First-principles data

| crystal | symmetry | case | functional | remark | conductivity relative to bulk at the same constant relaxation time |
|---|---|---|---|---|---|
| NiSi | Pnma | free-standing 0.84 nm thick (001) film, 12 atomic layers, both faces Si-terminated and cut 0.59 Å above the next Ni layer, with 5.9 H atoms/nm² adsorbed in an ordered layer on the top face, 300 K, current along [010] | r2SCAN | not checked against measurements | 0.606 |